Calculated properties

1. a-Ga2O3, one He atom, at one supercell's bottleneck, ringed by 5 Ga and 5 O atoms and centred 1.52 Å from the nearest atom of the empty host, with a closest He–O contact of 1.98 Å: rev-vdW-DF2 on r2SCAN+rVV10 geometries (remark: not checked against measurements; a learned potential made the glass) barrier to permeation (highest point of the easiest path through the glass, relative to the free gas) 1.91 eV, barrier to diffusion (highest point of the easiest path through the glass, relative to the lowest site) 1.75 eV